Computed values

formula  case  theory  remark  bulk energy of the parent phase with respect to monoclinic P21/c bulk [meV per cation]
a free-standing (001) film of 7 cation layers cut from polar orthorhombic (Pca21) Hf0.5Zr0.5O2  polar axis c, Hf and Zr in alternate planes, bare, faces named by its polarization as cut  PBEsol on r2SCAN+rVV10 geometries  not checked against measurements  55.8
substrate-free HfO2 film 8 cation layers thick, cut parallel to the (100) plane of the tetragonal P42/nmc crystal  orientation given for a 3.6 × 3.6 × 5.2 Å bulk cell, uncapped film at its equilibrium in-plane lattice constants, areas referred to the as-cut film  LDA on r2SCAN+rVV10 geometries  not checked against measurements  114.6